Computed values

Task: estimate the r²SCAN+rVV10 result for CH4LiN3 (P21/c).
Answer: mean Bader basin volume (Li) 3.2 Å³, mean Bader basin volume (C) 4.9 Å³, mean Bader basin volume (N) 16.1 Å³ and mean Bader basin volume (H) 3.4 Å³

Task: estimate the r2SCAN meta-GGA result for Sc₄GaS₂ (Cmcm, orthorhombic).
Answer: mean Bader basin volume (Sc) 13.2 Å³, mean Bader basin volume (Ga) 34.4 Å³ and mean Bader basin volume (S) 24.9 Å³

Q: What does r2SCAN meta-GGA give for Zr₂TiAgN (P4/mmm, tetragonal)?
A: The mean Bader basin volume (Zr) is 15.3 Å³, the mean Bader basin volume (Ti) is 12.8 Å³, the mean Bader basin volume (Ag) is 27.4 Å³ and the mean Bader basin volume (N) is 12.3 Å³.

Task: estimate the r²SCAN+U result for CsCu3Zn2V2O10Cl (C2).
Answer: mean Bader basin volume (Cs) 41.3 Å³, mean Bader basin volume (Cu) 10.7 Å³, mean Bader basin volume (Zn) 10.2 Å³, mean Bader basin volume (V) 7.4 Å³, mean Bader basin volume (O) 15.3 Å³ and mean Bader basin volume (Cl) 35.3 Å³